r²SCAN+D3(BJ)-ATM+SOC run on TeS (space group C2) finished: volume = 29 A^3/atom
r2SCAN meta-GGA run on CoRhAs2S2 (space group P21) finished: volume = 15 A^3/atom
MACE-MPA-0 (machine-learned potential) run on GeCr₂VS₆ (space group R3) finished: volume = 18 A^3/atom
DFT (PBEsol) run on V8Ga2PbSi (space group I4/mmm) finished: volume = 14 A^3/atom